First-principles data

compound	space group	theory	remark	magnetic moment [Bohr magnetons per atom]
Ag11Bi	C2/m, monoclinic	PBEsol	-	0.00
Ca3NPo	Pm-3m, cubic	r²SCAN+rVV10	the magnetic order is undecided	0.05
PrPt2	Fd-3m	r²SCAN	4f moments left out	0.00
Au2Bi	Fd-3m	PBEsol	-	0.00
Li3Mg2SbTe2	R3m, rhombohedral	r²SCAN	-	0.00
silver monoiodide-IV	-	r²SCAN+rVV10	-	0.00
TmNiGe3	Cmmm, orthorhombic	r²SCAN	4f moments left out	0.00
Ba2Sc3Rh9	P4/mmm	r²SCAN	the magnetic order is undecided	0.05
ZrIr3B4	P6_3/m, hexagonal	PBEsol	-	0.00
CdTaAsO6	P312	r²SCAN+rVV10	-	0.00
Dy6Ni16Ge7	Fm-3m	r²SCAN	4f moments left out	0.00
θ-tantalum(III) nitride	-	r²SCAN	-	0.00